Simulation summary

optB88-vdW run on monoclinic Ca2SiS4 (space group No. 11), lattice parameters set to Sr2SiS4 values finished: directional harmonic mean hole mass ⟨1/mh*⟩⁻¹ = 0.851 m_e
rev-vdW-DF2 run on trigonal Ga7AlTe2Se6 (space group No. 156), uniaxial strain ∥ [1-100]: -1% finished: directional harmonic mean hole mass ⟨1/mh*⟩⁻¹ = 0.200 m_e, E_strain = 0.760 meV per atom, σ (uniaxial, tension positive) = -0.782 GPa
LAK run on 3R-MoSe2 (space group R3m), +2% uniaxial strain along [0001], other dimensions held finished: directional harmonic mean hole mass ⟨1/mh*⟩⁻¹ = 1.009 m_e [lab value: MoSe2 (phase not stated): hole mass 0.67 m_e (monolayer, spin-resolved, lighter of two spin-split valence bands)]
TM run on monoclinic C2HgN2Se2 (space group No. 12), at a pressure of 0.5 GPa finished: directional harmonic mean hole mass ⟨1/mh*⟩⁻¹ = 1.076 m_e